Calculated properties

- O-doped Σ7 (321)[1̄11] symmetric tilt grain boundary in fcc Rh, one solute atom per 0.81 nm²: RPBE (remark: the same calculation in r2SCAN missed its lab check) segregation energy from an interstitial site in bulk Rh (negative if bound) (most stable site) -0.94 eV